Computed values

Within optB88-vdW//rev-vdW-DF2, the surface reaction BHCl2_ads → BCl2_ads + H_ads on single-crystal Ru(0001) (remark: the same calculation in rev-vdW-DF2 missed its lab check) is found to have a forward barrier Ea,fwd, referenced to the adsorbed reactant of 0.18 eV and an ETS − E(gas-phase reactant) of -1.81 eV.
Within RPBE//rev-vdW-DF2, the reaction CH3OH* → CH3O* + H* on Mo(111) is found to have a forward barrier Ea,fwd, referenced to the adsorbed reactant of 0.54 eV and an ETS − E(gas-phase reactant) of 0.15 eV.